[GGA-PBEsol] SiSn (P-6m2) (remark: without LO-TO splitting): top zone-centre optical mode = 437 cm⁻¹
[HSE06+D3(BJ)] SnPtS₂Se₂ (#12), +0.8% [001] uniaxial strain (remark: without LO-TO splitting): top zone-centre optical mode = 339 cm⁻¹
[PET-OMAD-S (machine-learned potential)] Y2W2S9 (P-1) (remark: without LO-TO splitting): top zone-centre optical mode = 470 cm⁻¹
[r²SCAN] Bi₅SbWO₁₂ (#1), (010) plane strained biaxially by +4.5%, remaining dimensions unchanged (remark: without LO-TO splitting): top zone-centre optical mode = 826 cm⁻¹
[PET-OMat-S (machine-learned potential)] Ca₂MgNBi (#123), lattice parameters set to Ca₂MgNSb values (remark: without LO-TO splitting): top zone-centre optical mode = 442 cm⁻¹
[SevenNet-l3i5 (machine-learned potential)] Sn₂GeSi₉ (#156), +2.4% [0001] uniaxial strain (remark: without LO-TO splitting): top zone-centre optical mode = 433 cm⁻¹
[r²SCAN] NbTiCN (#160) (remark: without LO-TO splitting): top zone-centre optical mode = 662 cm⁻¹
[r²SCAN] Cs3KLi2P2 (Pm), +3.38% shear strain between [001] and [010] (remark: without LO-TO splitting): top zone-centre optical mode = 515 cm⁻¹
[r²SCAN] CdHgSTe (#8), strained +2.4% in shear between [010] and [001] (remark: without LO-TO splitting): top zone-centre optical mode = 272 cm⁻¹
[GGA-PBEsol] Mg₂CdZn₂Te₅ (#160) (remark: without LO-TO splitting): top zone-centre optical mode = 283 cm⁻¹
[MACE-MPA-0 (machine-learned potential)] TaCo2Ni (P4/mmm) (remark: without LO-TO splitting): top zone-centre optical mode = 249 cm⁻¹
[r²SCAN] CdSiBi₂ (#122), +2% [100] uniaxial strain (remark: without LO-TO splitting): top zone-centre optical mode = 295 cm⁻¹
[HSE] Ti₂AlSi (#123) (remark: without LO-TO splitting): top zone-centre optical mode = 360 cm⁻¹
[HSE] D03-ordered triiron aluminide, (111) biaxial strain, ε = +1.2% (remark: without LO-TO splitting): top zone-centre optical mode = 347 cm⁻¹
[PET-OMat-S (machine-learned potential)] TiAl2 (Cmmm) (remark: without LO-TO splitting): top zone-centre optical mode = 346 cm⁻¹
[LDA] rhombohedral graphite (carbon) (remark: doubtful: it relaxed to a cell whose proportions differ from the given one's by over 8%; without LO-TO splitting): top zone-centre optical mode = 1619 cm⁻¹; vs experiment: C (diamond, Fd-3m): highest zone-centre phonon = 1332 cm⁻¹ (single crystal, T2g, Raman)
[r²SCAN] Ir₄Ga₄AlB (#12) (remark: without LO-TO splitting): top zone-centre optical mode = 712 cm⁻¹
[GGA-PBEsol] LiScC (#216), -1% [111] uniaxial strain (remark: without LO-TO splitting): top zone-centre optical mode = 527 cm⁻¹
[PET-OMat-S (machine-learned potential)] GeV₂C₂Sn (#156) (remark: without LO-TO splitting): top zone-centre optical mode = 592 cm⁻¹
[GGA-PBEsol] CuAgIn₄ (#123), lattice parameters set to AuAgIn₄ values (remark: without LO-TO splitting): top zone-centre optical mode = 142 cm⁻¹
[HSEsol] K3O4Br (I4/mmm) (remark: without LO-TO splitting): top zone-centre optical mode = 1301 cm⁻¹
[GGA-PBEsol] CsCl-type RuSi (Pm-3m), -1.2% uniaxial strain along [111] (remark: without LO-TO splitting): top zone-centre optical mode = 269 cm⁻¹
[r²SCAN] Pt₃Ga (#221), lattice parameters set to Pt₃Pb values (remark: without LO-TO splitting): top zone-centre optical mode = 127 cm⁻¹
[GGA-PBEsol] Y₄Te₃S₄ (#12) (remark: without LO-TO splitting): top zone-centre optical mode = 322 cm⁻¹
[HSE] Sc6YGaO12 (R-3) (remark: without LO-TO splitting): top zone-centre optical mode = 658 cm⁻¹
[GGA-PBEsol] YAu2In2 (I4/mmm) (remark: without LO-TO splitting): top zone-centre optical mode = 174 cm⁻¹
[GGA-PBEsol] MgHgZn₂Te₄ (#156), (0001) biaxial strain, ε = -2% (remark: without LO-TO splitting): top zone-centre optical mode = 282 cm⁻¹
[GGA-PBEsol] La₂RhC (#71) (remark: without LO-TO splitting): top zone-centre optical mode = 735 cm⁻¹
[HSE] half-Heusler TiIrAs, pressurized to 8 GPa (remark: without LO-TO splitting): top zone-centre optical mode = 283 cm⁻¹
[HSE] Hf₂NbV₅S₁₂ (#1), (001) biaxial strain, ε = +1.2% (remark: without LO-TO splitting): top zone-centre optical mode = 430 cm⁻¹
[GGA-PBEsol] HfTaTi2N4 (Pmmm) (remark: without LO-TO splitting): top zone-centre optical mode = 628 cm⁻¹
[r²SCAN] RbPdO₆Br (#149) (remark: without LO-TO splitting): top zone-centre optical mode = 668 cm⁻¹